* monoclinic PdPt4 (space group C2/m): PBEsol+DMFT largest screened d-shell local moment in the paramagnetic phase 0.077 μB, max. d-shell μ_inst 0.769 μB, QP mass enhancement 1.021
* monoclinic MoAu4 (space group C2/m), in the CrAu4 lattice: PBEsol+DMFT largest screened d-shell local moment in the paramagnetic phase 1.486 μB, max. d-shell μ_inst 2.333 μB, QP mass enhancement 2.094
* L12 VPt3, (001) plane strained biaxially by +1%: PBEsol+DMFT largest screened d-shell local moment in the paramagnetic phase 1.315 μB, max. d-shell μ_inst 2.195 μB, QP mass enhancement 2.057
* Mn4PdNi (space group Amm2): PBEsol+DMFT largest screened d-shell local moment in the paramagnetic phase 0.895 μB, max. d-shell μ_inst 2.296 μB, QP mass enhancement 1.774
* tetragonal Sc5RuPd4 (space group P4/mmm): PBEsol+DMFT largest screened d-shell local moment in the paramagnetic phase 0.021 μB, max. d-shell μ_inst 1.427 μB, QP mass enhancement 1.011
* orthorhombic ZrFeH (space group Pmma): PBEsol+DMFT largest screened d-shell local moment in the paramagnetic phase 0.771 μB, max. d-shell μ_inst 1.807 μB, QP mass enhancement 2.189
* rhombohedral NiGaGe2O6 (space group R3): PBEsol+DMFT largest screened d-shell local moment in the paramagnetic phase 1.909 μB, max. d-shell μ_inst 1.938 μB
* orthorhombic MnFePtPd (space group Imm2): PBEsol+DMFT largest screened d-shell local moment in the paramagnetic phase 3.690 μB, max. d-shell μ_inst 3.829 μB